Computed values

Compound & Space group & System & Functional & Result \\
\hline
La2Lu2Si2O & I4/mmm & - & HSE06 hybrid DFT & density of states within about 0.4 eV of the Fermi energy 0.609 states/eV per atom \\
CeSnO4 & P4/mmm & 1 + 1 superlattice & MS-PBEl & volume 12.4 Å^3/atom \\
ordered Ta0.5Nb1.5CoNi & Cm & 2/2 superlattice & SevenNet-l3i5 (machine-learned potential) & ΔE_f -0.14 eV per atom \\
ordered Hf2In0.5Ga0.5C & R-3m & 1/1 superlattice & GGA-PBEsol & volume 16.5 Å^3/atom \\
Ti-Cd compound Ti2Cd & I4/mmm & - & DFT-LDA & density of states within about 0.4 eV of the Fermi energy 0.799 states/eV per atom \\
Fe-In compound Fe2In & P-3m1 & - & GGA-PBEsol & density of states within about 0.4 eV of the Fermi energy 0.562 states/eV per atom; DOS spin polarization near E_F -25.16 %; largest single-site spin moment (m_max) 2.359 Bohr magnetons; E_MCA (positive: easy axis, negative: easy plane) -0.045 meV/atom; magnetocrystalline anisotropy energy per unit volume (positive values favor an easy axis) -0.515 MJ/m³; orbital magnetic moment of the most magnetic element 0.059 Bohr magnetons \\
NbSeSH & R3m & 1/1 superlattice & rVV10 & electron effective mass 0.73 m_0 \\
Sr-La-Rh compound SrLaRh & Cmcm & - & BEEF-vdW & ΔE_f -0.49 eV per atom \\